Crystal, Symmetry, Functional, Workfunction [eV]
trigonal Sc2HfPb2N2 (0001) surface, P-3m1, r2SCAN meta-GGA, 4.72